{"compound": "KLuO2", "space_group": "P63/mmc", "method": "PBE0", "remark": "without LO-TO splitting", "top optical phonon [cm-1]": 509}
{"compound": "rhombohedral MgGeN2", "space_group": "R-3m", "system": "under biaxial strain of +3% in the (10-10) plane", "method": "PBEsol", "remark": "without LO-TO splitting", "top optical phonon [cm-1]": 636}
{"compound": "orthorhombic MnIr2", "space_group": "Cmmm", "method": "PBEsol", "remark": "without LO-TO splitting", "top optical phonon [cm-1]": 227}
{"compound": "trigonal Mg3Zn3S2Te4", "space_group": "P3m1", "method": "PBEsol", "remark": "without LO-TO splitting", "top optical phonon [cm-1]": 373}